According to r2SCAN+rVV10, CaGa2I6 (R3) has a bandgap pressure coefficient αP of -108 meV/GPa, a calculated V(dE_g/dV) of 1.16 eV, a calculated hydrostatic deformation potential of the lowest direct gap (dE/d ln V) of 0.55 eV and a bulk modulus of elasticity of 10.7 GPa. At the r2SCAN+rVV10 level, Rb2Te2 (P-62m) shows a bandgap pressure coefficient αP of -103 meV/GPa, a calculated V(dE_g/dV) of 1.45 eV, a calculated hydrostatic deformation potential of the lowest direct gap (dE/d ln V) of 0.08 eV and a bulk modulus of elasticity of 14.1 GPa. At the r2SCAN meta-GGA level, poitevinite (CuSO4·H2O) shows a bandgap pressure coefficient αP of -50.1 meV/GPa, a calculated V(dE_g/dV) of 2.13 eV, a calculated hydrostatic deformation potential of the lowest direct gap (dE/d ln V) of 2.12 eV, a fractional change in magnetic moment per fractional change in volume of 0.05 and a bulk modulus of elasticity of 42.4 GPa. At the r2SCAN meta-GGA level, Zr3Pt3As4 (I-43d) shows a bandgap pressure coefficient αP of 8.2 meV/GPa, a calculated V(dE_g/dV) of -1.25 eV, a calculated hydrostatic deformation potential of the lowest direct gap (dE/d ln V) of -0.99 eV and a bulk modulus of elasticity of 154 GPa. According to r2SCAN+rVV10, C4H6HgN8 (I4_1/a) has a bandgap pressure coefficient αP of -70.4 meV/GPa, a calculated V(dE_g/dV) of 1.34 eV, a calculated hydrostatic deformation potential of the lowest direct gap (dE/d ln V) of 1.90 eV and a bulk modulus of elasticity of 19.0 GPa. According to r2SCAN meta-GGA, LaRhS3 (Pnma) has a bandgap pressure coefficient αP of -5.4 meV/GPa, a calculated V(dE_g/dV) of 0.53 eV, a calculated hydrostatic deformation potential of the lowest direct gap (dE/d ln V) of 0.51 eV and a bulk modulus of elasticity of 98.4 GPa. According to r2SCAN+U, FeInF3 (I4/mcm) has a bandgap pressure coefficient αP of -13.7 meV/GPa, a calculated V(dE_g/dV) of 1.04 eV, a calculated hydrostatic deformation potential of the lowest direct gap (dE/d ln V) of 1.00 eV, a fractional change in magnetic moment per fractional change in volume of 0.06 and a bulk modulus of elasticity of 75.8 GPa. According to r2SCAN+rVV10, Ag2HgSnSe2S2 (C2) has a bandgap pressure coefficient αP of 134 meV/GPa, a calculated V(dE_g/dV) of -5.69 eV, a calculated hydrostatic deformation potential of the lowest direct gap (dE/d ln V) of -5.69 eV and a bulk modulus of elasticity of 42.3 GPa. According to r2SCAN+rVV10, (H3O)HSO4 (P2_1/c) has a bandgap pressure coefficient αP of 100 meV/GPa, a calculated V(dE_g/dV) of -2.05 eV, a calculated hydrostatic deformation potential of the lowest direct gap (dE/d ln V) of -2.05 eV and a bulk modulus of elasticity of 20.5 GPa. According to r2SCAN+rVV10, formic acid (CH2O2) (Pna2_1) has a bandgap pressure coefficient αP of -21.7 meV/GPa, a calculated V(dE_g/dV) of 0.29 eV, a calculated hydrostatic deformation potential of the lowest direct gap (dE/d ln V) of -0.29 eV and a bulk modulus of elasticity of 13.3 GPa. According to r2SCAN+rVV10, C10H10Cl4MnN2 (C2/c) has a bandgap pressure coefficient αP of -9.5 meV/GPa, a calculated V(dE_g/dV) of 0.24 eV, a calculated hydrostatic deformation potential of the lowest direct gap (dE/d ln V) of 0.17 eV, a fractional change in magnetic moment per fractional change in volume of 0.03 and a bulk modulus of elasticity of 24.9 GPa. At the r2SCAN+U level, Zn(VO)2(PO4)2 (Fdd2) shows a bandgap pressure coefficient αP of -3.6 meV/GPa, a calculated V(dE_g/dV) of 0.47 eV, a calculated hydrostatic deformation potential of the lowest direct gap (dE/d ln V) of 0.46 eV, a fractional change in magnetic moment per fractional change in volume of 0.29 and a bulk modulus of elasticity of 129 GPa. According to r2SCAN+rVV10, Sr5As4 (Cmce) has a bandgap pressure coefficient αP of -36.7 meV/GPa, a calculated V(dE_g/dV) of 1.60 eV, a calculated hydrostatic deformation potential of the lowest direct gap (dE/d ln V) of 0.75 eV and a bulk modulus of elasticity of 43.5 GPa. At the r2SCAN meta-GGA level, ScNbCo2Sb2 (Pmn21) shows a bandgap pressure coefficient αP of 2.2 meV/GPa, a calculated V(dE_g/dV) of -0.32 eV, a calculated hydrostatic deformation potential of the lowest direct gap (dE/d ln V) of -0.62 eV and a bulk modulus of elasticity of 142 GPa. At the r2SCAN meta-GGA level, PbCu3V2O8Cl2 (Ibam) shows a bandgap pressure coefficient αP of -10.1 meV/GPa, a calculated V(dE_g/dV) of 0.92 eV, a calculated hydrostatic deformation potential of the lowest direct gap (dE/d ln V) of 0.64 eV, a fractional change in magnetic moment per fractional change in volume of 0.15 and a bulk modulus of elasticity of 91.2 GPa. According to r2SCAN+U, K2SrNi(NO2)6 (Fm-3) has a bandgap pressure coefficient αP of -76.3 meV/GPa, a calculated V(dE_g/dV) of 2.90 eV, a calculated hydrostatic deformation potential of the lowest direct gap (dE/d ln V) of 2.76 eV, a fractional change in magnetic moment per fractional change in volume of -0.09 and a bulk modulus of elasticity of 38.1 GPa. At the r2SCAN+U level, MgCoBO4 (Pnma) shows a bandgap pressure coefficient αP of 16.1 meV/GPa, a calculated V(dE_g/dV) of -3.00 eV, a calculated hydrostatic deformation potential of the lowest direct gap (dE/d ln V) of -3.13 eV and a bulk modulus of elasticity of 186 GPa. At the r2SCAN+rVV10 level, C13H12N2O (P-1) shows a bandgap pressure coefficient αP of -79.2 meV/GPa, a calculated V(dE_g/dV) of 1.04 eV, a calculated hydrostatic deformation potential of the lowest direct gap (dE/d ln V) of 1.53 eV and a bulk modulus of elasticity of 13.2 GPa. According to r2SCAN meta-GGA, Sr5ZrTi4O15 (R-3m) has a bandgap pressure coefficient αP of 13.1 meV/GPa, a calculated V(dE_g/dV) of -2.40 eV and a bulk modulus of elasticity of 182 GPa. At the r2SCAN meta-GGA level, NdAlH6 (R-3m) (remark: 4f levels left out) shows a bandgap pressure coefficient αP of 18.5 meV/GPa, a calculated V(dE_g/dV) of -1.34 eV, a calculated hydrostatic deformation potential of the lowest direct gap (dE/d ln V) of -0.49 eV and a bulk modulus of elasticity of 72.5 GPa. At the r2SCAN+U+rVV10 level, Rb2VBr6 (Immm) shows a bandgap pressure coefficient αP of -55.5 meV/GPa, a calculated V(dE_g/dV) of 1.00 eV, a calculated hydrostatic deformation potential of the lowest direct gap (dE/d ln V) of 0.93 eV, a fractional change in magnetic moment per fractional change in volume of 0.11 and a bulk modulus of elasticity of 18.1 GPa. At the r2SCAN meta-GGA level, Ca3Mg2Cu2As4 (P-3m1) shows a bandgap pressure coefficient αP of -20.1 meV/GPa, a calculated V(dE_g/dV) of 1.23 eV, a calculated hydrostatic deformation potential of the lowest direct gap (dE/d ln V) of -4.84 eV and a bulk modulus of elasticity of 61.2 GPa. According to r2SCAN+rVV10, RbTbSe2 (R-3m) (remark: 4f levels left out) has a bandgap pressure coefficient αP of -54.8 meV/GPa, a calculated V(dE_g/dV) of 2.29 eV, a calculated hydrostatic deformation potential of the lowest direct gap (dE/d ln V) of 2.29 eV and a bulk modulus of elasticity of 41.7 GPa. At the r2SCAN+rVV10 level, C12H8AgF6N6P (P-1) shows a bandgap pressure coefficient αP of -131 meV/GPa, a calculated V(dE_g/dV) of 2.01 eV, a calculated hydrostatic deformation potential of the lowest direct gap (dE/d ln V) of 1.75 eV and a bulk modulus of elasticity of 15.4 GPa.